Computed values

At the HSE12 level, HRhS2 [Pmn2_1] shows a calculated lowest direct band-gap energy E_dir of 2.049 eV.
According to DSH+SOC, AlGa5N6 [P3m1] has a calculated lowest direct band-gap energy E_dir of 3.787 eV.